Simulation summary

crystal	symmetry	method	calculated E_gap [eV]
rhombohedral Zn₃Al₄O₉	R3m	DD-r2SCANH with spin-orbit coupling	5.51